{"formula": "orthorhombic La3CrS6", "sg": "#58", "xc": "DFT-HSE06", "theoretical least direct gap [eV]": 1.18}
{"formula": "triclinic Ba5Ti2N6", "sg": "#2", "xc": "DFT-HSE06", "theoretical least direct gap [eV]": 2.49, "density [g/cm³]": 5.54, "energy above competing phases [meV/atom]": -38}
{"formula": "orthorhombic InAl3As4", "sg": "#31", "xc": "DFT-HSE06", "theoretical least direct gap [eV]": 2.21, "theoretical band gap with spin-orbit coupling [eV]": 1.99}
{"formula": "trigonal Cu2Ge2HI3", "sg": "#156", "xc": "HSE06+D3", "theoretical least direct gap [eV]": 0.97, "theoretical band gap with spin-orbit coupling [eV]": 0.70, "density [g/cm³]": 5.49, "energy above competing phases [meV/atom]": 80}
{"formula": "monoclinic La2Si2As2P3H", "sg": "#4", "xc": "DFT-HSE06", "theoretical least direct gap [eV]": 0.84}
{"formula": "rhombohedral Rh2Si3Se3", "sg": "#148", "xc": "DFT-HSE06", "theoretical least direct gap [eV]": 1.49}
{"formula": "rhombohedral lithium cyanamide", "sg": "#148", "xc": "DFT-HSE06", "theoretical least direct gap [eV]": 4.72}
{"formula": "cubic Ti2OBr6", "sg": "#205", "xc": "DFT-HSE06", "theoretical least direct gap [eV]": 4.02, "density [g/cm³]": 2.10, "energy above competing phases [meV/atom]": 4}
{"formula": "monoclinic SnTa4O11", "sg": "#13", "xc": "DFT-HSE06", "theoretical least direct gap [eV]": 3.27, "density [g/cm³]": 8.42, "energy above competing phases [meV/atom]": 4}
{"formula": "monoclinic Li10Au3Zn4GaAl2As10", "sg": "#5", "xc": "DFT-HSE06", "theoretical least direct gap [eV]": 0.95, "energy above competing phases [meV/atom]": 28}
{"formula": "monoclinic SiTeSe", "sg": "#12", "xc": "DFT-HSE06", "theoretical least direct gap [eV]": 1.75, "theoretical band gap with spin-orbit coupling [eV]": 1.52}
{"formula": "Ga2SbAs", "sg": "I-42d", "expt.": "GaAs0.5Sb0.5 (alloy, F-43m): band gap = 0.81 eV", "xc": "DFT-HSE06", "theoretical least direct gap [eV]": 1.07}